Simulation summary

Ta$_{3}$Al$_{2}$C in P4$_{1}$32, r²SCAN geometry
functional: LAK
G/A (ballistic) across (001): 0.232 ×10¹⁵ S/m²
G/A (ballistic) across (110): 0.222 ×10¹⁵ S/m²
G/A (ballistic) across (111): 0.222 ×10¹⁵ S/m²

Ba$_{2}$Bi in I4/mmm, r²SCAN geometry
functional: r2SCAN + spin-orbit coupling
remark: without dispersion, so weakly bound layers or chains may lie too far apart
G/A (ballistic) across (001): 0.0305 ×10¹⁵ S/m²
G/A (ballistic) across (100): 0.155 ×10¹⁵ S/m²
G/A (ballistic) across (110): 0.141 ×10¹⁵ S/m²
G/A (ballistic) across (101): 0.150 ×10¹⁵ S/m²
G/A (ballistic) across (111): 0.139 ×10¹⁵ S/m²

Hf2Be17 in R-3m, r2SCAN structure
functional: DFT (r2SCAN)
G/A (ballistic) across (0001): 0.401 ×10¹⁵ S/m²
G/A (ballistic) across (10-10): 0.415 ×10¹⁵ S/m²
G/A (ballistic) across (11-20): 0.406 ×10¹⁵ S/m²
G/A (ballistic) across (10-11): 0.414 ×10¹⁵ S/m²

Sr2Pd in Pnma, r2SCAN structure, axes b < a < c
functional: DFT-PBEsol
G/A (ballistic) across (111): 0.176 ×10¹⁵ S/m²

Mo in Im-3m
functional: RPBE
remark: not checked against measurements
G/A (ballistic) across (001): 1.24 ×10¹⁵ S/m²
G/A (ballistic) across (110): 1.16 ×10¹⁵ S/m²
G/A (ballistic) across (111): 1.22 ×10¹⁵ S/m²
average Sharvin conductance per unit area over all plane orientations: 1.21 ×10¹⁵ S/m²

HfIrGe in Pnma, DFT-r2SCAN optimised structure, b$_{0}$ < a$_{0}$ < c$_{0}$
functional: DFT-PBEsol
G/A (ballistic) across (111): 0.385 ×10¹⁵ S/m²

TlCu$_{4}$S$_{3}$ in P4/mmm, r²SCAN geometry
functional: hybrid DFT (HSE06)
G/A (ballistic) across (001): 0.116 ×10¹⁵ S/m²
G/A (ballistic) across (100): 0.322 ×10¹⁵ S/m²
G/A (ballistic) across (110): 0.291 ×10¹⁵ S/m²
G/A (ballistic) across (101): 0.302 ×10¹⁵ S/m²
G/A (ballistic) across (111): 0.282 ×10¹⁵ S/m²

ScNiGa$_{2}$ in Cmcm, DFT-r2SCAN optimised structure, a$_{0}$ < c$_{0}$ < b$_{0}$
functional: DFT-PBEsol
G/A (ballistic) across (111): 0.534 ×10¹⁵ S/m²

IrIn2 in Fddd, r2SCAN structure, axes a < b < c
functional: DFT-PBEsol
G/A (ballistic) across (111): 0.556 ×10¹⁵ S/m²

CaNiGe$_{2}$ in Cmcm, r²SCAN geometry, c < a < b setting
functional: DFT-PBEsol
G/A (ballistic) across (001): 0.679 ×10¹⁵ S/m²
G/A (ballistic) across (100): 0.567 ×10¹⁵ S/m²
G/A (ballistic) across (010): 0.436 ×10¹⁵ S/m²
G/A (ballistic) across (110): 0.567 ×10¹⁵ S/m²
G/A (ballistic) across (101): 0.625 ×10¹⁵ S/m²
G/A (ballistic) across (011): 0.670 ×10¹⁵ S/m²

Hf$_{5}$CuPb$_{3}$ in P6$_{3}$/mcm, r²SCAN geometry
functional: DFT-PBEsol
G/A (ballistic) across (0001): 0.607 ×10¹⁵ S/m²
G/A (ballistic) across (10-10): 0.244 ×10¹⁵ S/m²
G/A (ballistic) across (11-20): 0.245 ×10¹⁵ S/m²
G/A (ballistic) across (10-11): 0.508 ×10¹⁵ S/m²

CaCd$_{2}$ in Imma, relaxed using the r2SCAN functional, a the shortest axis and c the longest
functional: DFT-PBEsol
G/A (ballistic) across (111): 0.523 ×10¹⁵ S/m²

Y$_{3}$Cu$_{4}$Ge$_{4}$ in Immm, relaxed using the r2SCAN functional, a the shortest axis and c the longest
functional: r2SCAN + spin-orbit coupling
G/A (ballistic) across (111): 0.285 ×10¹⁵ S/m²

RbTe2O6 in Fd-3m, r2SCAN structure
functional: r2SCAN + spin-orbit coupling
remark: its Fermi surface is small, so slight doping could change this greatly
G/A (ballistic) across (001): 0.0457 ×10¹⁵ S/m²
G/A (ballistic) across (110): 0.0500 ×10¹⁵ S/m²
G/A (ballistic) across (111): 0.0515 ×10¹⁵ S/m²

RhTe in P63/mmc
functional: LAK
remark: not checked against measurements
G/A (ballistic) across (0001): 0.902 ×10¹⁵ S/m²
G/A (ballistic) across (10-10): 0.627 ×10¹⁵ S/m²
G/A (ballistic) across (11-20): 0.642 ×10¹⁵ S/m²
G/A (ballistic) across (10-11): 0.690 ×10¹⁵ S/m²
average Sharvin conductance per unit area over all plane orientations: 0.708 ×10¹⁵ S/m²

NaHg in Cmcm, r²SCAN geometry, c < a < b setting
functional: DFT (r2SCAN)
G/A (ballistic) across (001): 0.472 ×10¹⁵ S/m²
G/A (ballistic) across (100): 0.441 ×10¹⁵ S/m²
G/A (ballistic) across (010): 0.275 ×10¹⁵ S/m²
G/A (ballistic) across (110): 0.411 ×10¹⁵ S/m²
G/A (ballistic) across (101): 0.487 ×10¹⁵ S/m²
G/A (ballistic) across (011): 0.444 ×10¹⁵ S/m²